DFT-r2SCAN predicts that La12Fe6In (#204) has a states at the Fermi level of 0.97 per eV per atom.
DFT-r2SCAN predicts that La4Pd5Cu2 (#10) has a states at the Fermi level of 0.50 per eV per atom.
DFT-r2SCAN predicts that Mn2Rh5SiB2 (#127) has a states at the Fermi level of 0.19 per eV per atom.
r2SCAN+rVV10 predicts that Ba4Rh2AgZn (#187) has a states at the Fermi level of 0.69 per eV per atom.
DFT-r2SCAN predicts that Y3Ni4In7 (#12) has a states at the Fermi level of 0.48 per eV per atom.
DFT-r2SCAN gives NiPd (#166) a states at the Fermi level of 0.49 per eV per atom.
DFT-r2SCAN gives YRh2IrGa4 (#166) a states at the Fermi level of 0.29 per eV per atom.
DFT-r2SCAN gives Y2NiPt (#31) a states at the Fermi level of 0.66 per eV per atom.
DFT-r2SCAN gives Y3Ag4Si4 (#71) a states at the Fermi level of 0.37 per eV per atom.
DFT-r2SCAN predicts that Ta2V3Mo (R-3m) has a states at the Fermi level of 0.33 per eV per atom.
DFT-r2SCAN gives LaRh6Sb4 (P-6m2) a states at the Fermi level of 0.52 per eV per atom.
DFT-r2SCAN predicts that Y4CuAu3 (#25) has a states at the Fermi level of 0.72 per eV per atom.